Calculated properties

At the scalar-relativistic r2SCAN level, the Lu + Re system (two neutral atoms in free space) (lowest-energy spin-unrestricted solution found) shows an expectation value of the S² operator with the atoms 1.5 Å apart of 0.00, an expectation value of the S² operator with the atoms 1.6 Å apart of 0.00, an expectation value of the S² operator with the atoms 1.8 Å apart of 2.03, an expectation value of the S² operator with the atoms 2 Å apart of 2.35 and an expectation value of the S² operator with the atoms 2.2 Å apart of 6.08.